Relaxed structures from a DFT study of C on N's site at the perfect basal screw dislocation in AlN (P63mc)

They can include metastable forms and reference structures, such as a clean host or a free molecule. Learned potentials proposed many of the starting structures, and made any amorphous part.

The defect in the dipole's cell (Al288CN287, charge +3), relaxed in r2SCAN:
576
Lattice="16.2484 -14.9327 1.5532 16.1962 14.9327 -1.5536 0 0 12.4276" pbc="T T T"
N 22.74 7.164 -0.625
Al 10.132 7.792 -0.617
Al 22.74 5.28 -0.535
Al 20.943 7.777 -0.462
Al 12.03 10.179 -0.457
Al 11.945 5.3 -0.387
N 11.923 7.223 -0.446
N 17.344 7.176 -0.36
Al 15.55 7.763 -0.36
N 15.545 9.663 -0.368
N 20.948 9.669 -0.448
Al 17.344 10.253 -0.356
N 15.556 4.689 -0.275
N 20.966 4.675 -0.342
Al 17.345 5.281 -0.281
N 17.326 12.149 -0.29
Al 15.54 12.733 -0.273
N 11.929 2.209 -0.161
Al 20.933 2.787 -0.19
N 17.335 2.195 -0.108
Al 15.539 2.791 -0.126
N 15.56 -0.29 0.123
Al 17.343 0.296 0.098
N 20.976 -0.296 0.188
Al 11.956 0.304 0.163
N 3.769 2.205 0.178
Al 29.081 2.829 0.171
Al 15.551 -2.189 0.268
Al 22.748 0.282 0.277
N 11.959 -2.787 0.365
Al 20.943 -2.206 0.375
N 10.198 -0.292 0.357
Al 10.175 -2.176 0.512
C 25.893 1.695 0.455
Al 7.444 2.801 0.509
N 10.159 -5.266 0.642
Al 22.734 -4.689 0.608
N 22.752 -2.775 0.573
N 7.442 4.705 0.572
Al 25.452 5.274 0.656
N 26.38 -5.105 0.899
Al 6.542 -4.657 0.944
Al 26.382 -2.894 0.929
Al 9.224 5.29 0.944
N 9.217 7.217 0.915
Al 23.648 7.784 0.898
N 6.526 -2.762 0.969
N 26.125 0.458 0.966
N 23.664 4.689 1.056
N 20.039 7.18 1.106
Al 12.857 7.751 1.129
N 12.865 9.648 1.114
Al 20.035 10.264 1.119
N 28.196 -2.826 1.171
Al 4.737 -2.188 1.176
N 9.178 2.207 1.233
N 12.854 4.706 1.189
Al 20.033 5.291 1.203
N 14.647 7.177 1.193
Al 18.241 7.77 1.184
N 18.243 9.664 1.189
Al 14.662 10.245 1.193
Al 6.481 0.337 1.304
Al 23.398 2.888 1.328
N 18.25 4.69 1.281
Al 14.653 5.278 1.261
N 14.63 12.145 1.262
Al 18.234 12.742 1.271
N 4.719 -0.293 1.373
N 31.765 -0.299 1.424
Al 28.271 0.4 1.404
N 14.632 2.204 1.442
N 20.025 2.196 1.398
Al 12.843 2.804 1.376
Al 18.222 2.794 1.421
Al 1.121 0.301 1.454
N 14.639 -12.748 1.67
Al 18.239 -12.134 1.694
N 12.872 -0.29 1.732
N 18.254 -0.296 1.675
Al 14.65 0.302 1.657
Al 20.028 0.299 1.689
N 18.247 -10.237 1.839
N 14.654 -2.782 1.838
Al 18.243 -2.197 1.832
N 28.176 2.247 1.753
Al 4.679 2.81 1.772
N 12.865 -10.236 1.932
Al 14.667 -9.638 1.858
Al 20.039 -9.642 1.922
N 14.648 -7.751 1.92
Al 18.241 -7.163 1.928
N 18.245 -5.267 1.917
Al 14.651 -4.675 1.92
N 20.042 -2.787 1.923
Al 12.863 -2.185 1.889
Al 9.221 0.289 1.902
N 6.436 2.192 1.929
N 20.038 -7.746 2.007
Al 12.857 -7.157 1.997
N 12.858 -5.271 2.007
Al 20.035 -4.688 1.984
N 23.735 -0.28 1.978
N 9.237 -2.764 2.111
Al 23.677 -2.19 2.136
Al 26.426 2.898 2.08
Al 6.497 5.266 2.116
N 9.243 -7.774 2.195
Al 23.647 -7.186 2.218
N 23.655 -5.276 2.184
Al 9.249 -4.658 2.21
N 26.386 4.732 2.178
N 7.458 -5.257 2.474
Al 25.416 -4.742 2.522
N 25.459 -2.787 2.501
Al 7.457 -2.171 2.51
N 10.158 4.704 2.542
N 22.731 7.2 2.484
Al 10.141 7.748 2.505
Al 22.711 5.337 2.622
Al 20.931 7.79 2.645
N 3.826 -2.777 2.728
N 7.5 -0.277 2.715
Al 11.95 5.282 2.721
N 11.936 7.182 2.664
N 17.343 7.178 2.746
Al 15.55 7.763 2.748
N 15.552 9.66 2.741
N 20.942 9.678 2.658
Al 11.948 10.234 2.65
Al 29.095 -2.208 2.759
Al 10.153 2.81 2.773
N 15.551 4.69 2.831
N 20.938 4.703 2.766
Al 17.34 5.284 2.825
Al 17.346 10.253 2.751
N 17.332 12.149 2.815
Al 15.545 12.731 2.835
N 29.073 -0.3 2.902
Al 25.328 0.389 2.885
N 11.93 2.207 2.943
N 22.602 2.172 2.867
N 2.022 -0.293 2.981
Al 3.808 0.315 2.973
Al 30.89 0.293 3.002
N 17.327 2.197 2.997
Al 15.533 2.792 2.98
Al 20.843 2.815 2.954
N 17.335 -12.736 3.223
Al 15.558 -12.137 3.241
N 15.557 -0.291 3.228
Al 17.338 0.298 3.204
N 20.925 -0.316 3.294
Al 11.956 0.302 3.269
N 3.771 2.204 3.284
Al 29.103 2.832 3.327
N 15.552 -10.244 3.396
Al 17.35 -9.645 3.401
N 17.346 -2.782 3.392
Al 15.55 -2.189 3.374
Al 22.661 0.295 3.394
N 20.949 -10.224 3.474
Al 11.99 -9.614 3.525
N 17.341 -7.752 3.473
Al 15.551 -7.155 3.474
N 15.55 -5.265 3.474
Al 17.342 -4.678 3.463
N 11.96 -2.789 3.471
Al 20.936 -2.217 3.48
N 10.198 -0.294 3.463
N 25.352 2.232 3.496
N 11.954 -7.738 3.565
Al 20.945 -7.173 3.577
N 20.95 -5.268 3.553
Al 11.956 -4.677 3.571
Al 10.176 -2.177 3.619
Al 7.442 2.793 3.615
N 22.744 -7.762 3.748
Al 10.157 -7.153 3.734
N 10.158 -5.263 3.747
Al 22.731 -4.683 3.716
N 22.747 -2.773 3.67
N 7.437 4.691 3.677
Al 25.433 5.316 3.778
N 26.396 -5.279 4.024
N 9.21 7.172 4.03
Al 23.643 7.802 4.015
Al 6.539 -4.654 4.052
N 6.526 -2.76 4.075
Al 26.407 -2.202 4.098
N 23.653 4.699 4.136
Al 9.221 5.268 4.054
N 26.423 -0.305 4.231
N 20.034 7.191 4.216
Al 12.852 7.757 4.224
N 12.854 9.655 4.2
Al 20.035 10.265 4.23
N 28.183 -2.798 4.274
Al 4.736 -2.188 4.283
N 9.179 2.203 4.34
Al 23.617 2.815 4.276
N 12.856 4.694 4.299
Al 20.02 5.305 4.32
N 14.645 7.177 4.3
Al 18.237 7.774 4.293
N 18.243 9.667 4.297
Al 14.651 10.24 4.294
Al 6.481 0.334 4.412
N 18.239 4.693 4.39
Al 14.649 5.278 4.368
N 14.641 12.138 4.368
Al 18.236 12.741 4.379
N 4.718 -0.293 4.479
N 31.78 -0.303 4.529
Al 28.183 0.298 4.489
N 19.979 2.19 4.522
Al 12.843 2.797 4.485
Al 18.198 2.797 4.54
Al 1.128 0.3 4.561
N 14.632 2.201 4.551
N 14.656 -12.744 4.782
Al 18.241 -12.134 4.801
N 12.871 -0.292 4.838
N 18.237 -0.301 4.786
Al 14.649 0.299 4.765
Al 20.006 0.296 4.804
N 28.131 2.196 4.823
N 18.247 -10.236 4.946
N 14.654 -2.781 4.945
Al 18.238 -2.2 4.94
Al 4.681 2.809 4.879
Al 14.675 -9.634 4.972
Al 20.04 -9.643 5.028
N 14.652 -7.747 5.029
Al 18.241 -7.164 5.035
N 18.243 -5.268 5.024
Al 14.652 -4.673 5.029
N 20.036 -2.792 5.03
Al 12.862 -2.187 4.996
N 23.73 -0.283 5.022
Al 9.221 0.286 5.008
N 6.436 2.187 5.038
N 12.877 -10.227 5.051
N 20.037 -7.748 5.113
Al 12.863 -7.148 5.113
N 12.859 -5.263 5.119
Al 20.034 -4.69 5.091
Al 26.372 2.831 5.06
N 9.238 -2.763 5.218
Al 23.671 -2.206 5.234
Al 6.498 5.266 5.218
N 9.235 -7.739 5.31
Al 23.662 -7.181 5.323
N 23.675 -5.269 5.278
Al 9.249 -4.658 5.318
N 26.374 4.697 5.266
N 7.454 -5.243 5.585
Al 25.466 -4.694 5.552
N 25.46 -2.782 5.599
Al 7.456 -2.173 5.618
N 22.73 7.185 5.59
Al 10.137 7.746 5.593
N 10.161 4.692 5.653
Al 22.719 5.298 5.699
Al 11.947 10.222 5.743
N 3.828 -2.776 5.837
N 7.5 -0.279 5.823
Al 25.447 0.264 5.824
Al 11.95 5.279 5.825
N 11.935 7.179 5.767
Al 20.936 7.785 5.755
N 15.55 9.657 5.844
N 20.944 9.676 5.767
Al 29.105 -2.212 5.862
N 22.649 2.172 5.886
Al 10.156 2.804 5.882
N 15.548 4.69 5.939
N 20.935 4.701 5.868
Al 17.337 5.285 5.936
N 17.342 7.179 5.856
Al 15.548 7.761 5.854
Al 17.344 10.252 5.858
N 17.335 12.147 5.923
Al 15.549 12.729 5.937
N 29.104 -0.311 6.003
Al 20.886 2.807 6.027
N 2.027 -0.295 6.089
Al 3.811 0.315 6.08
Al 30.888 0.29 6.1
N 11.932 2.202 6.053
N 17.316 2.195 6.113
Al 15.528 2.792 6.092
N 17.343 -12.737 6.332
N 15.551 -0.293 6.338
Al 17.33 0.297 6.314
Al 15.568 -12.137 6.352
N 20.944 -0.312 6.39
Al 11.957 0.299 6.377
Al 22.696 0.313 6.449
N 3.774 2.205 6.392
Al 29.07 2.795 6.396
N 15.56 -10.245 6.505
Al 17.353 -9.645 6.51
N 17.342 -2.785 6.5
Al 15.548 -2.19 6.483
N 20.949 -10.225 6.58
Al 11.971 -9.627 6.633
N 17.343 -7.752 6.581
Al 15.552 -7.157 6.584
N 15.549 -5.266 6.584
Al 17.34 -4.68 6.57
N 11.96 -2.785 6.581
Al 20.939 -2.214 6.58
N 10.197 -0.293 6.572
N 25.387 2.168 6.554
N 11.949 -7.744 6.673
Al 20.946 -7.175 6.681
N 20.954 -5.273 6.656
Al 11.957 -4.673 6.682
Al 10.175 -2.177 6.727
Al 7.441 2.795 6.722
N 22.744 -7.763 6.849
Al 10.158 -7.144 6.846
Al 22.742 -4.693 6.805
N 22.74 -2.785 6.766
N 7.437 4.694 6.783
N 10.16 -5.256 6.858
Al 25.442 5.293 6.866
N 26.394 -5.282 7.104
N 9.211 7.173 7.133
Al 23.644 7.787 7.115
Al 6.538 -4.651 7.163
N 6.525 -2.757 7.185
Al 26.408 -2.233 7.191
N 23.664 4.679 7.229
Al 9.222 5.268 7.156
N 26.443 -0.343 7.313
Al 23.652 2.79 7.298
N 20.036 7.185 7.325
Al 12.854 7.751 7.322
N 12.857 9.647 7.302
Al 20.035 10.262 7.338
N 28.191 -2.812 7.384
Al 4.735 -2.188 7.392
N 12.857 4.694 7.408
Al 20.026 5.296 7.42
N 14.647 7.175 7.409
Al 18.24 7.772 7.401
N 18.242 9.665 7.405
Al 14.655 10.235 7.395
Al 6.481 0.335 7.521
N 9.179 2.207 7.451
N 18.243 4.691 7.496
Al 14.652 5.276 7.478
N 14.648 12.131 7.474
Al 18.234 12.74 7.487
N 4.718 -0.292 7.59
N 31.788 -0.305 7.633
Al 28.2 0.264 7.572
N 20 2.189 7.614
Al 12.844 2.797 7.594
Al 18.215 2.794 7.64
Al 1.13 0.3 7.666
N 14.633 2.201 7.664
N 14.649 -12.744 7.878
Al 18.245 -12.134 7.908
N 12.871 -0.29 7.95
N 18.244 -0.301 7.889
Al 14.649 0.3 7.875
Al 20.017 0.296 7.895
N 28.146 2.165 7.925
Al 18.239 -2.201 8.043
Al 4.68 2.809 7.988
N 12.868 -10.252 8.149
N 18.249 -10.237 8.054
Al 14.664 -9.646 8.075
Al 20.041 -9.643 8.135
N 14.649 -7.755 8.136
Al 18.241 -7.165 8.142
N 18.243 -5.27 8.13
Al 14.651 -4.675 8.138
N 14.654 -2.781 8.055
N 20.034 -2.795 8.13
Al 12.862 -2.186 8.106
N 23.722 -0.314 8.116
Al 9.222 0.29 8.117
N 6.437 2.191 8.147
Al 26.387 2.799 8.088
N 20.037 -7.749 8.218
Al 12.86 -7.155 8.219
N 12.858 -5.268 8.229
Al 20.034 -4.693 8.19
N 9.238 -2.764 8.328
Al 23.666 -2.225 8.322
Al 6.497 5.268 8.324
N 9.239 -7.754 8.416
Al 23.659 -7.19 8.422
N 23.667 -5.282 8.38
Al 9.248 -4.66 8.428
N 26.376 4.666 8.364
Al 25.459 -4.717 8.619
N 7.455 -5.252 8.691
N 25.45 -2.816 8.688
Al 7.456 -2.172 8.727
N 22.736 7.172 8.694
Al 10.141 7.741 8.687
Al 25.449 0.24 8.806
N 10.157 4.708 8.765
Al 22.728 5.283 8.785
Al 11.958 10.207 8.842
N 3.826 -2.777 8.946
N 7.5 -0.277 8.932
Al 11.951 5.281 8.931
N 11.936 7.183 8.871
Al 20.941 7.777 8.86
N 20.945 9.67 8.874
Al 29.115 -2.229 8.959
N 22.662 2.155 8.98
Al 10.154 2.813 8.992
N 15.555 4.688 9.048
N 20.944 4.694 8.971
Al 17.346 5.28 9.044
N 17.345 7.175 8.964
Al 15.552 7.759 8.961
N 15.551 9.657 8.952
Al 17.346 10.252 8.965
N 17.328 12.149 9.034
Al 15.541 12.729 9.046
N 29.12 -0.33 9.108
Al 20.905 2.802 9.117
N 2.02 -0.294 9.201
Al 3.806 0.315 9.19
Al 30.896 0.286 9.197
N 11.93 2.21 9.163
N 17.337 2.195 9.223
Al 15.54 2.79 9.2
N 17.343 -12.737 9.435
Al 15.565 -12.14 9.447
N 15.559 -0.291 9.447
Al 17.343 0.295 9.421
N 20.938 -0.322 9.488
Al 11.957 0.305 9.486
Al 22.684 0.296 9.516
N 3.77 2.205 9.5
Al 29.091 2.786 9.473
N 15.555 -10.247 9.611
Al 17.35 -9.646 9.616
N 17.347 -2.783 9.609
Al 15.551 -2.19 9.591
N 25.399 2.128 9.615
N 20.949 -10.224 9.689
Al 11.969 -9.645 9.73
N 17.342 -7.753 9.689
Al 15.549 -7.162 9.69
N 15.55 -5.269 9.691
Al 17.342 -4.68 9.677
N 11.958 -2.789 9.689
Al 20.932 -2.221 9.678
N 10.198 -0.29 9.68
N 11.948 -7.759 9.779
Al 20.941 -7.177 9.787
N 20.943 -5.276 9.763
Al 11.955 -4.678 9.789
Al 10.175 -2.175 9.835
Al 7.444 2.802 9.83
Al 22.726 -4.707 9.895
N 22.729 -2.805 9.858
N 7.442 4.708 9.893
N 22.742 -7.76 9.955
Al 10.157 -7.16 9.952
N 10.158 -5.268 9.967
Al 25.446 5.258 9.968
N 26.394 -5.282 10.196
Al 26.424 -2.295 10.239
N 9.216 7.221 10.25
Al 23.65 7.773 10.219
Al 6.54 -4.658 10.269
N 6.526 -2.762 10.293
N 26.47 -0.41 10.31
N 23.665 4.668 10.331
Al 9.225 5.29 10.27
Al 23.681 2.79 10.36
N 20.042 7.177 10.433
Al 12.86 7.744 10.425
N 12.863 9.64 10.407
Al 20.037 10.261 10.443
N 28.199 -2.83 10.49
Al 4.736 -2.188 10.499
N 12.855 4.708 10.519
Al 20.041 5.288 10.526
N 14.648 7.174 10.516
Al 18.244 7.769 10.508
N 18.244 9.664 10.511
Al 14.661 10.242 10.5
Al 28.21 0.25 10.648
Al 6.481 0.338 10.625
N 9.179 2.211 10.558
N 18.258 4.685 10.607
Al 14.655 5.276 10.584
N 14.626 12.145 10.584
Al 18.234 12.741 10.594
N 4.719 -0.292 10.696
N 20.05 2.181 10.729
Al 12.844 2.805 10.702
N 31.762 -0.303 10.753
Al 1.119 0.298 10.779
N 14.633 2.204 10.767
Al 18.239 2.788 10.751
N 14.662 -12.75 10.98
Al 18.24 -12.136 11.016
N 18.26 -0.298 11
Al 14.65 0.302 10.98
Al 20.039 0.285 11.008
N 28.199 2.142 11.016
N 12.872 -0.289 11.055
Al 26.449 2.702 11.083
Al 4.679 2.81 11.094
N 18.247 -10.238 11.161
Al 14.661 -9.65 11.182
Al 20.039 -9.643 11.243
N 14.646 -7.759 11.244
Al 18.242 -7.163 11.249
N 18.247 -5.266 11.239
Al 14.65 -4.677 11.243
N 14.653 -2.783 11.16
N 20.046 -2.784 11.247
Al 12.862 -2.185 11.211
Al 18.244 -2.199 11.153
N 23.657 -0.353 11.206
Al 9.221 0.292 11.225
N 12.862 -10.263 11.256
N 20.037 -7.747 11.328
Al 12.855 -7.165 11.324
N 12.857 -5.277 11.335
Al 20.038 -4.688 11.303
N 6.437 2.195 11.252
N 9.237 -2.766 11.434
Al 23.616 -2.263 11.419
Al 6.496 5.269 11.435
N 9.246 -7.785 11.527
Al 23.644 -7.188 11.531
N 23.64 -5.274 11.489
Al 9.248 -4.66 11.531
N 26.348 4.558 11.488
Al 25.415 -4.752 11.67
Al 25.386 0.018 11.671
N 7.459 -5.264 11.797
N 25.434 -2.799 11.761
Al 7.456 -2.17 11.832
N 10.159 4.713 11.868
N 7.5 -0.276 12.036
N 3.826 -2.778 12.052
Al 29.087 -2.22 12.073
Al 10.154 2.816 12.097
N 22.834 2.162 12.176
N 2.02 -0.295 12.306
N 29.023 -0.313 12.262
Al 3.806 0.315 12.295
Al 30.869 0.289 12.318
N 17.336 -12.739 12.546
Al 15.558 -12.144 12.557
N 15.553 -10.251 12.719
Al 17.349 -9.647 12.721
N 17.347 -2.781 12.714
N 20.949 -10.223 12.796
Al 11.955 -9.663 12.836
N 17.341 -7.753 12.794
Al 15.551 -7.159 12.794
N 15.551 -5.267 12.795
Al 17.343 -4.678 12.784
N 11.935 -7.776 12.885
Al 20.941 -7.172 12.897
N 20.953 -5.268 12.875
Al 11.955 -4.674 12.892
N 22.742 -7.757 13.066
Al 10.154 -7.153 13.054
